First-principles data

crystal; symmetry; system; functional; remark; result; experiment
TaMoIrAg; No. 25; -; PET-OMat-S (machine-learned potential); -; "arithmetic mean of the Voigt and Reuss shear moduli 54.86 GPa; polycrystalline Young's modulus (Hill) 151.8 GPa; Poisson's ratio (Voigt–Reuss–Hill average) 0.384; vL (polycrystal) 4.426 km/s; shear sound speed (polycrystalline) 1.923 km/s; Debye temperature from elastic constants 255.8 K"; -
TiAgAl; P3m1; on the lattice of TiCuAl; MACE-MPA-0 (machine-learned potential); -; "arithmetic mean of the Voigt and Reuss shear moduli 31.85 GPa; polycrystalline Young's modulus (Hill) 89.90 GPa; elastic stiffness coefficient c11 217.6 GPa; elastic stiffness coefficient c12 133.3 GPa; elastic stiffness coefficient c13 128.0 GPa; elastic stiffness coefficient c33 326.6 GPa"; -
zinc-blende Si0.5Ge0.5; -; -; GGA-PBEsol; -; "arithmetic mean of the Voigt and Reuss shear moduli 57.03 GPa; polycrystalline Young's modulus (Hill) 138.5 GPa; elastic stiffness coefficient c11 137.7 GPa; elastic stiffness coefficient c12 52.51 GPa; elastic stiffness coefficient c44 69.33 GPa"; -
InGaAsSb; No. 160; -; PET-OMAD-S (machine-learned potential); -; "arithmetic mean of the Voigt and Reuss shear moduli 25.14 GPa; polycrystalline Young's modulus (Hill) 64.70 GPa; elastic stiffness coefficient c11 90.45 GPa; elastic stiffness coefficient c12 33.61 GPa; elastic stiffness coefficient c13 27.57 GPa; elastic stiffness coefficient c33 96.63 GPa"; -
Ga2CS; No. 160; -; SevenNet-l3i5+D3(BJ) (machine-learned potential); -; "arithmetic mean of the Voigt and Reuss shear moduli 47.06 GPa; polycrystalline Young's modulus (Hill) 123.1 GPa; elastic stiffness coefficient c11 211.0 GPa; elastic stiffness coefficient c12 89.99 GPa; elastic stiffness coefficient c13 40.58 GPa; elastic stiffness coefficient c33 204.6 GPa"; -
TaHfPt2Te8; No. 10; -; PET-MAD-S 1.6 (machine-learned potential); doubtful: it relaxed to a cell whose proportions differ from the given one's by over 8%; "arithmetic mean of the Voigt and Reuss shear moduli 11.16 GPa; polycrystalline Young's modulus (Hill) 29.83 GPa; Poisson's ratio (Voigt–Reuss–Hill average) 0.336; vL (polycrystal) 2.313 km/s; shear sound speed (polycrystalline) 1.150 km/s; Debye temperature from elastic constants 125.0 K"; -
RuNi3Si8; No. 123; -; SevenNet-l3i5 (machine-learned potential); -; "arithmetic mean of the Voigt and Reuss shear moduli 25.34 GPa; polycrystalline Young's modulus (Hill) 72.50 GPa; elastic stiffness coefficient c11 206.7 GPa; elastic stiffness coefficient c12 142.5 GPa; elastic stiffness coefficient c13 168.8 GPa; elastic stiffness coefficient c33 203.3 GPa"; -
Li2BiAsF12; No. 2; -; GGA-PBE; -; "arithmetic mean of the Voigt and Reuss shear moduli 11.30 GPa; polycrystalline Young's modulus (Hill) 26.18 GPa"; -
Cd4Zn3SeTe6; R3m; -; PET-MAD-S 1.6 (machine-learned potential); -; "arithmetic mean of the Voigt and Reuss shear moduli 17.64 GPa; polycrystalline Young's modulus (Hill) 46.46 GPa; elastic stiffness coefficient c11 68.81 GPa; elastic stiffness coefficient c12 29.19 GPa; elastic stiffness coefficient c13 26.43 GPa; elastic stiffness coefficient c33 79.75 GPa"; -
Fe7Pt; No. 65; -; EAM (force field); -; "arithmetic mean of the Voigt and Reuss shear moduli 82.00 GPa; polycrystalline Young's modulus (Hill) 214.7 GPa; Poisson's ratio (Voigt–Reuss–Hill average) 0.309; vL (polycrystal) 5.372 km/s; shear sound speed (polycrystalline) 2.823 km/s; Debye temperature from elastic constants 412.6 K"; -
hexagonal-diamond Ge; -; -; GFN1-xTB (tight binding); -; "arithmetic mean of the Voigt and Reuss shear moduli 31.62 GPa; polycrystalline Young's modulus (Hill) 82.42 GPa; elastic stiffness coefficient c11 116.0 GPa; elastic stiffness coefficient c12 53.89 GPa; elastic stiffness coefficient c13 40.05 GPa; elastic stiffness coefficient c33 128.8 GPa"; Ge (Fd-3m): shear modulus 54.8 GPa, Young's modulus 132 GPa
Sc6GaN7; No. 12; -; GGA-PBEsol; -; "arithmetic mean of the Voigt and Reuss shear moduli 148.0 GPa; polycrystalline Young's modulus (Hill) 360.4 GPa"; -
Al6PNAs4; No. 25; -; PET-OMat-S (machine-learned potential); -; "arithmetic mean of the Voigt and Reuss shear moduli 41.30 GPa; polycrystalline Young's modulus (Hill) 105.1 GPa; Poisson's ratio (Voigt–Reuss–Hill average) 0.272; vL (polycrystal) 6.194 km/s; shear sound speed (polycrystalline) 3.466 km/s; Debye temperature from elastic constants 420.4 K"; -
Rb2PbSeSO6; No. 166; -; SevenNet-0 (machine-learned potential); -; "arithmetic mean of the Voigt and Reuss shear moduli 9.47 GPa; polycrystalline Young's modulus (Hill) 25.43 GPa; elastic stiffness coefficient c11 53.72 GPa; elastic stiffness coefficient c12 23.41 GPa; elastic stiffness coefficient c13 16.42 GPa; elastic stiffness coefficient c33 32.59 GPa"; -
Na2V3S6Te; No. 189; -; PET-MAD-S 1.6 (machine-learned potential); -; "arithmetic mean of the Voigt and Reuss shear moduli 30.64 GPa; polycrystalline Young's modulus (Hill) 79.40 GPa; elastic stiffness coefficient c11 151.8 GPa; elastic stiffness coefficient c12 44.26 GPa; elastic stiffness coefficient c13 9.55 GPa; elastic stiffness coefficient c33 154.8 GPa"; -
Ga5NP3As; No. 44; -; GFN1-xTB (tight binding); -; "arithmetic mean of the Voigt and Reuss shear moduli 37.34 GPa; polycrystalline Young's modulus (Hill) 94.94 GPa; Poisson's ratio (Voigt–Reuss–Hill average) 0.271; empirical-model Hv 5.638 GPa; vL (polycrystal) 5.287 km/s; shear sound speed (polycrystalline) 2.962 km/s"; -
C15 Laves phase BaPd2; Fd-3m; -; GGA-PBE; -; "arithmetic mean of the Voigt and Reuss shear moduli 25.89 GPa; polycrystalline Young's modulus (Hill) 69.32 GPa; elastic stiffness coefficient c11 97.49 GPa; elastic stiffness coefficient c12 58.85 GPa; elastic stiffness coefficient c44 31.49 GPa; Poisson's ratio (Voigt–Reuss–Hill average) 0.339"; -
CaSrGe2O6; P4/mmm; -; SevenNet-0 (machine-learned potential); -; "arithmetic mean of the Voigt and Reuss shear moduli 108.5 GPa; polycrystalline Young's modulus (Hill) 267.5 GPa; elastic stiffness coefficient c11 286.7 GPa; elastic stiffness coefficient c12 108.7 GPa; elastic stiffness coefficient c13 104.9 GPa; elastic stiffness coefficient c33 290.0 GPa"; -
Y4P3F3; No. 10; -; SevenNet-0 (machine-learned potential); -; "arithmetic mean of the Voigt and Reuss shear moduli 23.66 GPa; polycrystalline Young's modulus (Hill) 63.98 GPa"; -
CaBr2; No. 58; with the lattice vectors of CaCl2; PET-OMAD-S (machine-learned potential); -; "arithmetic mean of the Voigt and Reuss shear moduli 7.49 GPa; polycrystalline Young's modulus (Hill) 21.34 GPa; Poisson's ratio (Voigt–Reuss–Hill average) 0.424; vL (polycrystal) 3.764 km/s; shear sound speed (polycrystalline) 1.369 km/s; Debye temperature from elastic constants 153.0 K"; -
VBr2; No. 164; with the lattice vectors of VI2; PET-OMat-S+D3(BJ) (machine-learned potential); -; "arithmetic mean of the Voigt and Reuss shear moduli 7.98 GPa; polycrystalline Young's modulus (Hill) 16.80 GPa; elastic stiffness coefficient c11 45.90 GPa; elastic stiffness coefficient c12 4.16 GPa; elastic stiffness coefficient c13 -0.60 GPa; elastic stiffness coefficient c33 1.64 GPa"; -
In2GaAlO6; P-6m2; -; GGA-PBEsol; -; "arithmetic mean of the Voigt and Reuss shear moduli 83.25 GPa; polycrystalline Young's modulus (Hill) 218.2 GPa; elastic stiffness coefficient c11 289.1 GPa; elastic stiffness coefficient c12 152.5 GPa; elastic stiffness coefficient c13 136.0 GPa"; -
ordered In0.75Ga0.25P; No. 215; -; PET-OMat-S (machine-learned potential); -; "arithmetic mean of the Voigt and Reuss shear moduli 33.57 GPa; polycrystalline Young's modulus (Hill) 85.43 GPa; elastic stiffness coefficient c11 92.25 GPa; elastic stiffness coefficient c12 47.78 GPa; elastic stiffness coefficient c44 44.25 GPa; Poisson's ratio (Voigt–Reuss–Hill average) 0.273"; -
WTiCN; R3m; -; PET-OMat-S (machine-learned potential); -; "arithmetic mean of the Voigt and Reuss shear moduli 141.2 GPa; polycrystalline Young's modulus (Hill) 365.1 GPa; elastic stiffness coefficient c11 483.2 GPa; elastic stiffness coefficient c12 197.1 GPa; elastic stiffness coefficient c13 201.2 GPa; elastic stiffness coefficient c33 478.6 GPa"; -
CoPd2Fe; Cm; -; MACE-MPA-0 (machine-learned potential); -; "arithmetic mean of the Voigt and Reuss shear moduli 56.83 GPa; polycrystalline Young's modulus (Hill) 152.3 GPa; Poisson's ratio (Voigt–Reuss–Hill average) 0.340; vL (polycrystal) 4.875 km/s; shear sound speed (polycrystalline) 2.402 km/s; Debye temperature from elastic constants 334.7 K"; -
rock-salt BaS; No. 225; -; LDA; -; "arithmetic mean of the Voigt and Reuss shear moduli 28.04 GPa; polycrystalline Young's modulus (Hill) 71.23 GPa; elastic stiffness coefficient c11 118.8 GPa; elastic stiffness coefficient c12 18.04 GPa; elastic stiffness coefficient c44 18.53 GPa"; -
B1 TaC; -; -; PET-OMAD-S (machine-learned potential); -; "arithmetic mean of the Voigt and Reuss shear moduli 156.3 GPa; polycrystalline Young's modulus (Hill) 400.9 GPa; elastic stiffness coefficient c11 663.2 GPa; elastic stiffness coefficient c12 129.3 GPa; elastic stiffness coefficient c44 107.5 GPa; Poisson's ratio (Voigt–Reuss–Hill average) 0.282"; shear modulus 221 GPa, Young's modulus 560 GPa, C11 595 GPa (B1, single crystal, ultrasonics), C12 150 GPa (B1, single crystal, neutron data), C44 190 GPa (B1, single crystal, neutron data), Poisson's ratio 0.24 (298 K)
Ag2FeNi3O8; R-3m; -; MACE-MPA-0 (machine-learned potential); -; "arithmetic mean of the Voigt and Reuss shear moduli 30.54 GPa; polycrystalline Young's modulus (Hill) 85.20 GPa; elastic stiffness coefficient c11 189.8 GPa; elastic stiffness coefficient c12 114.7 GPa; elastic stiffness coefficient c13 102.0 GPa; elastic stiffness coefficient c33 199.0 GPa"; -
NiZnO2; No. 1; -; rigid-ion Morse (force field); doubtful: it relaxed to a cell whose proportions differ from the given one's by over 8%; "arithmetic mean of the Voigt and Reuss shear moduli 49.26 GPa; polycrystalline Young's modulus (Hill) 134.0 GPa; maximum zone-centre vibrational frequency of the computational cell 670.0 1/cm; Poisson's ratio (Voigt–Reuss–Hill average) 0.360; vL (polycrystal) 6.140 km/s; shear sound speed (polycrystalline) 2.873 km/s"; -
ordered Sc0.75Ga0.25N; No. 65; -; PET-OMat-S (machine-learned potential); -; "arithmetic mean of the Voigt and Reuss shear moduli 119.2 GPa; polycrystalline Young's modulus (Hill) 296.1 GPa; Poisson's ratio (Voigt–Reuss–Hill average) 0.242; vL (polycrystal) 8.500 km/s; shear sound speed (polycrystalline) 4.961 km/s; Debye temperature from elastic constants 732.9 K"; -
cubic CoGe; -; -; SevenNet-0 (machine-learned potential); -; "arithmetic mean of the Voigt and Reuss shear moduli 43.84 GPa; polycrystalline Young's modulus (Hill) 120.7 GPa; elastic stiffness coefficient c11 203.0 GPa; elastic stiffness coefficient c12 143.2 GPa; elastic stiffness coefficient c44 56.61 GPa"; -
Ba2LaNbO6; No. 12; -; GGA-PBEsol; -; "arithmetic mean of the Voigt and Reuss shear moduli 41.54 GPa; polycrystalline Young's modulus (Hill) 112.6 GPa; Poisson's ratio (Voigt–Reuss–Hill average) 0.356; vL (polycrystal) 5.437 km/s; shear sound speed (polycrystalline) 2.572 km/s"; -